{"formula": "MgNiIn₃", "sg": "P2₁/m", "xc": "DFT (r2SCAN)", "CIELAB lightness L*": 85, "CIE 1976 a* coordinate": 2, "b* (CIELAB color)": 1, "CIELAB chroma C*": 2}
{"formula": "Ag2Sb3Te3Se2", "sg": "I4/mmm", "xc": "r²SCAN+rVV10", "CIELAB lightness L*": 86, "CIE 1976 a* coordinate": 0.00, "b* (CIELAB color)": 0.00, "CIELAB chroma C*": 0.00}
{"formula": "IrCu₂Al₄", "sg": "Cmmm", "xc": "DFT (r2SCAN)", "CIELAB lightness L*": 74, "CIE 1976 a* coordinate": 0.00, "b* (CIELAB color)": -5, "CIELAB chroma C*": 5}
{"formula": "LaIrPtIn₅", "sg": "Imm2", "xc": "DFT (r2SCAN)", "CIELAB lightness L*": 79, "CIE 1976 a* coordinate": 0.00, "b* (CIELAB color)": 1, "CIELAB chroma C*": 1}